Task: estimate the r2SCAN+rVV10 result for Sc2Mn2Se5 (space group Cm).
Answer: enthalpy of formation -1.5 eV per atom

Task: estimate the r²SCAN result for Fe8MnZn3S16 (space group P-421c).
Answer: elastic shear modulus 21 GPa and Young's modulus 54 GPa

Task: estimate the the RPA on formation and cohesion (on r2SCAN's orbitals) result for SnCa2S4 (space group P-4).
Answer: E_coh (RPA) 4.05 eV per atom

Task: estimate the r²SCAN result for RhMg2H5 (space group P4/nmm).
Answer: enthalpy of formation -0.4 eV per atom